CsScO$_2$ [P6$_3$/mmc]; HSE06; computed band gap 3.80 eV